Relaxed structures from a DFT study of H2 adsorbed on Ni-terminated δ-Ni2Si(100) (axes b < a < c) precovered with 5.7 Cl per nm²

They can include metastable forms and reference structures, such as a clean host or a free molecule. Learned potentials proposed many of the starting structures, and made any amorphous part.

A slab (Cl6H2Ni48Si24), relaxed in rev-vdW-DF2 with the first 32 atoms held:
80
Lattice="10.2355 0 0 -0.551 10.2207 0 0 0 22.5" pbc="T T F"
Ni 0.311 1.679 6
Ni 7.85 4.234 6
Ni 5.154 6.789 6
Ni 2.457 9.344 6
Ni 4.737 0.949 6.646
Ni 2.041 3.504 6.646
Ni 9.58 6.059 6.646
Ni 6.883 8.614 6.646
Si 9.008 0.055 6.872
Si 6.311 2.61 6.872
Si 3.615 5.165 6.872
Si 0.918 7.72 6.872
Si 2.542 1.332 7.232
Si -0.155 3.887 7.232
Si 7.384 6.443 7.232
Si 4.687 8.998 7.232
Ni 8.507 2.226 7.459
Ni 5.81 4.782 7.459
Ni 3.114 7.337 7.459
Ni 0.417 9.892 7.459
Ni 6.777 0.401 8.104
Ni 4.081 2.956 8.104
Ni 1.384 5.511 8.104
Ni 8.923 8.067 8.104
Ni 0.762 2.154 8.508
Ni 8.3 4.709 8.508
Ni 5.604 7.264 8.508
Ni 2.907 9.819 8.508
Ni 9.268 0.329 9.154
Ni 6.571 2.884 9.154
Ni 3.874 5.439 9.154
Ni 1.178 7.994 9.154
Si 4.99 1.217 9.298
Si 2.29 3.765 9.298
Si 9.827 6.322 9.298
Si 7.137 8.881 9.299
Si 8.745 2.478 9.782
Si 6.049 5.032 9.787
Si 3.369 7.606 9.76
Si 0.654 10.144 9.788
Ni 2.783 1.588 9.901
Ni 0.088 4.143 9.917
Ni 7.626 6.697 9.901
Ni 4.935 9.259 9.906
Ni 1.823 5.975 10.532
Ni 7.196 0.843 10.565
Ni 4.517 3.394 10.564
Ni 9.336 8.526 10.565
Ni 0.37 1.723 11.029
Ni 7.891 4.296 11.029
Ni 5.149 6.802 11.074
Ni 2.47 9.34 11.074
Ni 4.659 0.942 11.529
Ni 6.88 8.537 11.529
Ni 2.043 3.486 11.554
Ni 9.562 6.061 11.555
Si 3.581 5.145 11.925
Si 0.9 7.685 11.926
Si 8.919 0 12.019
Si 6.261 2.519 12.017
Si 4.682 8.992 12.215
Si 2.479 1.307 12.271
Ni 8.485 2.203 12.266
Si -0.109 3.936 12.287
Si 7.362 6.379 12.271
Ni 5.785 4.726 12.351
Ni 0.362 9.863 12.351
Ni 3.121 7.345 12.492
Ni 6.745 0.369 12.896
Ni 1.432 5.562 12.94
Ni 4.09 2.986 13.028
Ni 8.951 8.078 13.029
Cl 9.374 3.144 14.217
Cl 2.86 1.697 14.443
Cl 7.729 6.781 14.443
H 6.41 0.024 14.468
H 6.984 0.633 14.499
Cl 5.38 4.175 14.513
Cl -0.164 9.429 14.514
Cl 2.468 6.655 14.564

A slab (Cl6H2Ni48Si24), relaxed in rev-vdW-DF2 with the first 32 atoms held:
80
Lattice="10.2355 0 0 -0.551 10.2207 0 0 0 22.5" pbc="T T F"
Ni 0.311 1.679 6
Ni 7.85 4.234 6
Ni 5.154 6.789 6
Ni 2.457 9.344 6
Ni 4.737 0.949 6.646
Ni 2.041 3.504 6.646
Ni 9.58 6.059 6.646
Ni 6.883 8.614 6.646
Si 9.008 0.055 6.872
Si 6.311 2.61 6.872
Si 3.615 5.165 6.872
Si 0.918 7.72 6.872
Si 2.542 1.332 7.232
Si -0.155 3.887 7.232
Si 7.384 6.443 7.232
Si 4.687 8.998 7.232
Ni 8.507 2.226 7.459
Ni 5.81 4.782 7.459
Ni 3.114 7.337 7.459
Ni 0.417 9.892 7.459
Ni 6.777 0.401 8.104
Ni 4.081 2.956 8.104
Ni 1.384 5.511 8.104
Ni 8.923 8.067 8.104
Ni 0.762 2.154 8.508
Ni 8.3 4.709 8.508
Ni 5.604 7.264 8.508
Ni 2.907 9.819 8.508
Ni 9.268 0.329 9.154
Ni 6.571 2.884 9.154
Ni 3.874 5.439 9.154
Ni 1.178 7.994 9.154
Si 4.987 1.216 9.295
Si 2.293 3.765 9.286
Si 9.826 6.325 9.286
Si 7.136 8.878 9.295
Si 8.748 2.481 9.77
Si 6.056 5.031 9.779
Si 3.359 7.596 9.767
Si 0.653 10.15 9.779
Ni 2.783 1.591 9.902
Ni 0.094 4.15 9.899
Ni 7.629 6.697 9.902
Ni 4.924 9.247 9.897
Ni 7.162 0.807 10.528
Ni 4.531 3.397 10.568
Ni 1.823 5.974 10.569
Ni 9.338 8.54 10.568
Ni 0.382 1.715 11.072
Ni 7.883 4.306 11.072
Ni 5.157 6.796 11.061
Ni 2.463 9.348 11.061
Ni 4.665 0.939 11.527
Ni 2.036 3.507 11.527
Ni 9.583 6.055 11.526
Ni 6.877 8.541 11.527
Si 3.583 5.143 11.922
Si 0.898 7.687 11.922
Si 8.928 0.002 12.02
Si 6.263 2.527 12.02
Ni 8.479 2.197 12.156
Si -0.175 3.866 12.247
Si 4.68 8.99 12.206
Si 2.49 1.308 12.261
Si 7.362 6.389 12.261
Ni 5.777 4.735 12.377
Ni 0.372 9.856 12.377
Ni 3.113 7.336 12.471
Ni 6.76 0.383 12.88
Ni 4.083 2.989 13.022
Ni 1.419 5.548 13.024
Ni 8.956 8.071 13.022
Cl 2.853 1.702 14.433
Cl 0.156 4.215 14.418
Cl 7.737 6.773 14.433
H 6.444 0.051 14.458
H 7.022 0.66 14.476
Cl 5.322 4.202 14.53
Cl -0.136 9.373 14.53
Cl 2.599 6.794 14.569

A slab (Cl6H2Ni48Si24), relaxed in rev-vdW-DF2 with the first 32 atoms held:
80
Lattice="10.2355 0 0 -0.551 10.2207 0 0 0 22.5" pbc="T T F"
Ni 0.311 1.679 6
Ni 7.85 4.234 6
Ni 5.154 6.789 6
Ni 2.457 9.344 6
Ni 4.737 0.949 6.646
Ni 2.041 3.504 6.646
Ni 9.58 6.059 6.646
Ni 6.883 8.614 6.646
Si 9.008 0.055 6.872
Si 6.311 2.61 6.872
Si 3.615 5.165 6.872
Si 0.918 7.72 6.872
Si 2.542 1.332 7.232
Si -0.155 3.887 7.232
Si 7.384 6.443 7.232
Si 4.687 8.998 7.232
Ni 8.507 2.226 7.459
Ni 5.81 4.782 7.459
Ni 3.114 7.337 7.459
Ni 0.417 9.892 7.459
Ni 6.777 0.401 8.104
Ni 4.081 2.956 8.104
Ni 1.384 5.511 8.104
Ni 8.923 8.067 8.104
Ni 0.762 2.154 8.508
Ni 8.3 4.709 8.508
Ni 5.604 7.264 8.508
Ni 2.907 9.819 8.508
Ni 9.268 0.329 9.154
Ni 6.571 2.884 9.154
Ni 3.874 5.439 9.154
Ni 1.178 7.994 9.154
Si 4.99 1.212 9.298
Si 2.29 3.77 9.297
Si 9.825 6.324 9.312
Si 7.134 8.874 9.312
Si 8.746 2.471 9.779
Si 6.049 5.034 9.777
Si 3.345 7.588 9.779
Si 0.662 10.15 9.767
Ni 2.791 1.595 9.907
Ni 0.085 4.144 9.898
Ni 7.611 6.682 9.944
Ni 4.93 9.251 9.898
Ni 9.315 8.48 10.524
Ni 7.216 0.847 10.575
Ni 4.51 3.409 10.552
Ni 1.806 5.973 10.575
Ni 7.905 4.251 11.027
Ni 5.168 6.845 11.027
Ni 0.325 1.748 11.071
Ni 2.526 9.362 11.071
Ni 4.738 0.907 11.531
Ni 1.999 3.502 11.531
Ni 9.573 6.003 11.558
Ni 6.827 8.604 11.559
Si 6.255 2.563 11.968
Si 3.571 5.106 11.969
Si 0.863 7.679 12.01
Si 8.418 10.218 12.011
Si 2.512 1.3 12.24
Ni 0.402 9.877 12.162
Si -0.198 3.852 12.273
Ni 5.783 4.753 12.256
Si 7.42 6.48 12.334
Si 4.655 8.953 12.273
Ni 8.464 2.191 12.383
Ni 3.081 7.292 12.383
Ni 4.066 2.941 12.905
Ni 8.96 8.105 12.879
Ni 6.794 0.428 13.041
Ni 1.41 5.529 13.041
Cl 6.586 5.603 14.233
Cl 2.955 1.768 14.439
Cl 0.183 4.235 14.446
Cl 5.018 9.352 14.447
Cl 7.936 1.745 14.543
Cl 2.662 6.742 14.544
H 8.676 7.797 14.464
H 9.247 8.41 14.462

A slab (Cl6H2Ni48Si24), relaxed in rev-vdW-DF2 with the first 32 atoms held:
80
Lattice="10.2355 0 0 -0.551 10.2207 0 0 0 22.5" pbc="T T F"
Ni 0.311 1.679 6
Ni 7.85 4.234 6
Ni 5.154 6.789 6
Ni 2.457 9.344 6
Ni 4.737 0.949 6.646
Ni 2.041 3.504 6.646
Ni 9.58 6.059 6.646
Ni 6.883 8.614 6.646
Si 9.008 0.055 6.872
Si 6.311 2.61 6.872
Si 3.615 5.165 6.872
Si 0.918 7.72 6.872
Si 2.542 1.332 7.232
Si -0.155 3.887 7.232
Si 7.384 6.443 7.232
Si 4.687 8.998 7.232
Ni 8.507 2.226 7.459
Ni 5.81 4.782 7.459
Ni 3.114 7.337 7.459
Ni 0.417 9.892 7.459
Ni 6.777 0.401 8.104
Ni 4.081 2.956 8.104
Ni 1.384 5.511 8.104
Ni 8.923 8.067 8.104
Ni 0.762 2.154 8.508
Ni 8.3 4.709 8.508
Ni 5.604 7.264 8.508
Ni 2.907 9.819 8.508
Ni 9.268 0.329 9.154
Ni 6.571 2.884 9.154
Ni 3.874 5.439 9.154
Ni 1.178 7.994 9.154
Si 4.984 1.215 9.286
Si 2.294 3.767 9.294
Si 9.829 6.326 9.294
Si 7.135 8.875 9.286
Si 8.752 2.485 9.767
Si 6.046 5.04 9.779
Si 3.354 7.591 9.77
Si 0.662 10.141 9.779
Ni 2.787 1.587 9.902
Ni 0.081 4.137 9.896
Ni 7.625 6.701 9.902
Ni 4.936 9.26 9.9
Ni 1.768 5.918 10.528
Ni 7.216 0.864 10.568
Ni 4.496 3.429 10.567
Ni 9.373 8.507 10.568
Ni 0.314 1.685 11.061
Ni 7.856 4.237 11.061
Ni 5.223 6.825 11.072
Ni 2.489 9.416 11.072
Ni 4.74 0.943 11.526
Ni 2.034 3.43 11.526
Ni 9.506 6.048 11.526
Ni 6.878 8.617 11.526
Si 8.975 0.032 11.922
Si 6.291 2.576 11.922
Si 3.534 5.111 12.02
Si 0.869 7.637 12.02
Si -0.163 3.879 12.205
Ni 3.085 7.307 12.157
Si 4.666 8.975 12.247
Si 2.519 1.279 12.261
Si 7.332 6.417 12.261
Ni 5.765 4.745 12.378
Ni 0.383 9.845 12.378
Ni 8.505 2.225 12.472
Ni 1.366 5.492 12.879
Ni 6.811 0.437 13.024
Ni 4.112 2.96 13.021
Ni 8.925 8.098 13.022
Cl 2.893 1.663 14.433
Cl 7.695 6.811 14.433
Cl 4.997 9.325 14.419
Cl 5.258 4.259 14.53
H 1.051 5.158 14.458
H 1.629 5.767 14.475
Cl -0.074 9.312 14.53
Cl 7.992 1.682 14.569

A slab (Cl6H2Ni48Si24), relaxed in rev-vdW-DF2 with the first 32 atoms held:
80
Lattice="10.2355 0 0 -0.551 10.2207 0 0 0 22.5" pbc="T T F"
Ni 0.311 1.679 6
Ni 7.85 4.234 6
Ni 5.154 6.789 6
Ni 2.457 9.344 6
Ni 4.737 0.949 6.646
Ni 2.041 3.504 6.646
Ni 9.58 6.059 6.646
Ni 6.883 8.614 6.646
Si 9.008 0.055 6.872
Si 6.311 2.61 6.872
Si 3.615 5.165 6.872
Si 0.918 7.72 6.872
Si 2.542 1.332 7.232
Si -0.155 3.887 7.232
Si 7.384 6.443 7.232
Si 4.687 8.998 7.232
Ni 8.507 2.226 7.459
Ni 5.81 4.782 7.459
Ni 3.114 7.337 7.459
Ni 0.417 9.892 7.459
Ni 6.777 0.401 8.104
Ni 4.081 2.956 8.104
Ni 1.384 5.511 8.104
Ni 8.923 8.067 8.104
Ni 0.762 2.154 8.508
Ni 8.3 4.709 8.508
Ni 5.604 7.264 8.508
Ni 2.907 9.819 8.508
Ni 9.268 0.329 9.154
Ni 6.571 2.884 9.154
Ni 3.874 5.439 9.154
Ni 1.178 7.994 9.154
Si 4.984 1.216 9.293
Si 2.291 3.768 9.293
Si 9.833 6.32 9.293
Si 7.133 8.878 9.295
Si 8.764 2.485 9.766
Si 6.066 5.04 9.774
Si 3.357 7.606 9.774
Si 0.661 10.162 9.765
Ni 2.786 1.596 9.914
Ni 0.095 4.146 9.913
Ni 7.631 6.697 9.9
Ni 4.929 9.258 9.898
Ni 7.201 0.858 10.523
Ni 9.357 8.515 10.523
Ni 4.517 3.432 10.573
Ni 1.836 5.972 10.573
Ni 5.147 6.782 11.045
Ni 0.336 1.704 11.104
Ni 7.873 4.23 11.074
Ni 2.451 9.367 11.075
Ni 4.682 0.952 11.536
Ni 2.035 3.497 11.539
Ni 9.585 6.004 11.536
Ni 6.836 8.564 11.534
Si 6.263 2.566 11.922
Si 3.591 5.14 11.946
Si 0.877 7.67 11.922
Si 8.386 10.201 11.913
Si 7.394 6.42 12.221
Si 4.663 9.006 12.216
Si 2.487 1.304 12.277
Si -0.179 3.832 12.276
Ni 8.461 2.164 12.386
Ni 5.814 4.772 12.448
Ni 3.104 7.339 12.446
Ni 0.356 9.842 12.389
Ni 6.745 0.378 12.923
Ni 8.901 8.033 12.924
Ni 4.115 2.995 13.028
Ni 1.419 5.547 13.027
Cl 2.873 1.702 14.438
Cl 0.193 4.24 14.438
Cl 7.819 1.524 14.496
Cl -0.248 9.164 14.497
Cl 5.303 4.255 14.555
Cl 2.615 6.799 14.554
H 4.331 9.016 15.841
H 4.842 9.569 15.847

A slab (Cl6H2Ni48Si24), relaxed in rev-vdW-DF2 with the first 32 atoms held:
80
Lattice="10.2355 0 0 -0.551 10.2207 0 0 0 22.5" pbc="T T F"
Ni 0.311 1.679 6
Ni 7.85 4.234 6
Ni 5.154 6.789 6
Ni 2.457 9.344 6
Ni 4.737 0.949 6.646
Ni 2.041 3.504 6.646
Ni 9.58 6.059 6.646
Ni 6.883 8.614 6.646
Si 9.008 0.055 6.872
Si 6.311 2.61 6.872
Si 3.615 5.165 6.872
Si 0.918 7.72 6.872
Si 2.542 1.332 7.232
Si -0.155 3.887 7.232
Si 7.384 6.443 7.232
Si 4.687 8.998 7.232
Ni 8.507 2.226 7.459
Ni 5.81 4.782 7.459
Ni 3.114 7.337 7.459
Ni 0.417 9.892 7.459
Ni 6.777 0.401 8.104
Ni 4.081 2.956 8.104
Ni 1.384 5.511 8.104
Ni 8.923 8.067 8.104
Ni 0.762 2.154 8.508
Ni 8.3 4.709 8.508
Ni 5.604 7.264 8.508
Ni 2.907 9.819 8.508
Ni 9.268 0.329 9.154
Ni 6.571 2.884 9.154
Ni 3.874 5.439 9.154
Ni 1.178 7.994 9.154
Si 4.989 1.206 9.285
Si 2.284 3.769 9.284
Si 9.826 6.324 9.298
Si 7.134 8.874 9.298
Si 8.74 2.484 9.779
Si 6.058 5.043 9.76
Si 3.358 7.584 9.779
Si 0.663 10.151 9.772
Ni 2.784 1.588 9.904
Ni 0.085 4.142 9.901
Ni 7.627 6.699 9.923
Ni 4.929 9.251 9.901
Ni 4.507 3.406 10.525
Ni 9.34 8.507 10.535
Ni 7.239 0.829 10.569
Ni 1.787 5.996 10.569
Ni 0.313 1.747 11.062
Ni 7.854 4.263 11.087
Ni 5.181 6.794 11.087
Ni 2.525 9.35 11.063
Ni 4.741 0.908 11.526
Ni 1.999 3.507 11.525
Ni 9.565 6.02 11.536
Ni 6.844 8.597 11.536
Si 6.264 2.562 11.897
Si 3.569 5.115 11.9
Si 0.859 7.686 12.012
Si 8.425 10.214 12.01
Si 2.549 1.342 12.225
Ni 0.418 9.894 12.198
Si -0.2 3.859 12.27
Si 7.336 6.392 12.27
Si 4.66 8.952 12.27
Ni 8.46 2.193 12.38
Ni 5.761 4.729 12.42
Ni 3.082 7.289 12.382
Ni 4.061 2.938 12.923
Ni 8.927 8.072 12.883
Ni 6.789 0.429 13.026
Ni 1.411 5.524 13.027
Cl 0.193 4.223 14.435
Cl 7.828 6.927 14.441
Cl 5.01 9.358 14.436
Cl 8.013 1.659 14.532
Cl 5.121 4.048 14.523
Cl 2.581 6.806 14.532
H 1.34 0.181 15.615
H 1.47 10.135 15.789

A slab (Cl6H2Ni48Si24), relaxed in rev-vdW-DF2 with the first 32 atoms held:
80
Lattice="10.2355 0 0 -0.551 10.2207 0 0 0 22.5" pbc="T T F"
Ni 0.311 1.679 6
Ni 7.85 4.234 6
Ni 5.154 6.789 6
Ni 2.457 9.344 6
Ni 4.737 0.949 6.646
Ni 2.041 3.504 6.646
Ni 9.58 6.059 6.646
Ni 6.883 8.614 6.646
Si 9.008 0.055 6.872
Si 6.311 2.61 6.872
Si 3.615 5.165 6.872
Si 0.918 7.72 6.872
Si 2.542 1.332 7.232
Si -0.155 3.887 7.232
Si 7.384 6.443 7.232
Si 4.687 8.998 7.232
Ni 8.507 2.226 7.459
Ni 5.81 4.782 7.459
Ni 3.114 7.337 7.459
Ni 0.417 9.892 7.459
Ni 6.777 0.401 8.104
Ni 4.081 2.956 8.104
Ni 1.384 5.511 8.104
Ni 8.923 8.067 8.104
Ni 0.762 2.154 8.508
Ni 8.3 4.709 8.508
Ni 5.604 7.264 8.508
Ni 2.907 9.819 8.508
Ni 9.268 0.329 9.154
Ni 6.571 2.884 9.154
Ni 3.874 5.439 9.154
Ni 1.178 7.994 9.154
Si 4.991 1.208 9.285
Si 2.286 3.772 9.286
Si 9.827 6.324 9.297
Si 7.134 8.876 9.299
Si 8.744 2.483 9.78
Si 6.061 5.046 9.754
Si 3.357 7.586 9.78
Si 0.663 10.152 9.781
Ni 2.785 1.59 9.89
Ni 0.084 4.138 9.901
Ni 7.631 6.703 9.923
Ni 4.926 9.25 9.902
Ni 4.504 3.407 10.524
Ni 7.229 0.828 10.568
Ni 1.787 5.985 10.564
Ni 9.359 8.527 10.556
Ni 0.316 1.705 11.076
Ni 7.842 4.253 11.091
Ni 5.174 6.783 11.092
Ni 2.485 9.351 11.072
Ni 4.736 0.898 11.523
Ni 1.99 3.499 11.524
Ni 9.561 6.008 11.53
Ni 6.834 8.595 11.534
Si 6.256 2.556 11.901
Si 3.564 5.107 11.905
Si 0.851 7.68 11.982
Si 8.425 10.208 11.986
Si 2.544 1.337 12.197
Si 10.027 3.842 12.265
Si 7.323 6.376 12.26
Si 4.644 8.94 12.263
Ni 8.455 2.18 12.381
Ni 5.753 4.721 12.439
Ni 3.068 7.282 12.379
Ni 0.413 9.883 12.376
Ni 4.059 2.927 12.918
Ni 8.902 8.042 12.876
Ni 6.785 0.421 13.029
Ni 1.401 5.518 13.021
Cl 0.19 4.215 14.432
Cl 7.82 6.91 14.446
Cl 4.998 9.354 14.43
Cl 8.018 1.641 14.536
Cl 5.098 4.047 14.528
Cl 2.535 6.83 14.532
H 0.642 9.554 14.618
H 0.928 0.05 14.687

A slab (Cl6Ni48Si24), relaxed in rev-vdW-DF2 with the first 32 atoms held:
78
Lattice="10.2355 0 0 -0.551 10.2207 0 0 0 22.5" pbc="T T F"
Ni 0.311 1.679 6
Ni 7.85 4.234 6
Ni 5.154 6.789 6
Ni 2.457 9.344 6
Ni 4.737 0.949 6.646
Ni 2.041 3.504 6.646
Ni 9.58 6.059 6.646
Ni 6.883 8.614 6.646
Si 9.008 0.055 6.872
Si 6.311 2.61 6.872
Si 3.615 5.165 6.872
Si 0.918 7.72 6.872
Si 2.542 1.332 7.232
Si -0.155 3.887 7.232
Si 7.384 6.443 7.232
Si 4.687 8.998 7.232
Ni 8.507 2.226 7.459
Ni 5.81 4.782 7.459
Ni 3.114 7.337 7.459
Ni 0.417 9.892 7.459
Ni 6.777 0.401 8.104
Ni 4.081 2.956 8.104
Ni 1.384 5.511 8.104
Ni 8.923 8.067 8.104
Ni 0.762 2.154 8.508
Ni 8.3 4.709 8.508
Ni 5.604 7.264 8.508
Ni 2.907 9.819 8.508
Ni 9.268 0.329 9.154
Ni 6.571 2.884 9.154
Ni 3.874 5.439 9.154
Ni 1.178 7.994 9.154
Si 4.989 1.214 9.309
Si 2.295 3.764 9.286
Si 9.825 6.327 9.286
Si 7.134 8.88 9.309
Si 8.752 2.485 9.764
Si 6.055 5.029 9.782
Si 3.36 7.597 9.767
Si 0.651 10.15 9.782
Ni 2.783 1.589 9.905
Ni 0.094 4.15 9.9
Ni 7.627 6.698 9.905
Ni 4.925 9.249 9.909
Ni 7.181 0.827 10.496
Ni 4.538 3.391 10.573
Ni 1.821 5.973 10.566
Ni 9.332 8.546 10.573
Ni 0.379 1.714 11.075
Ni 7.882 4.303 11.075
Ni 5.154 6.797 11.057
Ni 2.465 9.345 11.057
Ni 4.658 0.937 11.547
Ni 2.032 3.505 11.525
Ni 9.582 6.051 11.525
Ni 6.875 8.534 11.547
Si 3.58 5.139 11.917
Si 0.894 7.685 11.917
Si 6.257 2.524 12.048
Si 8.374 10.216 12.048
Ni 8.473 2.191 12.154
Si -0.179 3.862 12.248
Si 4.672 8.982 12.228
Si 2.486 1.313 12.271
Si 7.368 6.386 12.271
Ni 5.775 4.74 12.376
Ni 0.378 9.854 12.376
Ni 3.104 7.327 12.463
Ni 6.743 0.365 12.812
Ni 4.078 2.995 13.029
Ni 1.412 5.541 13.022
Ni 8.962 8.066 13.029
Cl 2.833 1.721 14.44
Cl 0.15 4.209 14.416
Cl 7.757 6.754 14.44
Cl 5.305 4.228 14.528
Cl -0.109 9.358 14.528
Cl 2.592 6.787 14.56
